crystal	symmetry	method	calculated Eg [eV]
FeRh2In	Fm-3m	HSE12s	0.00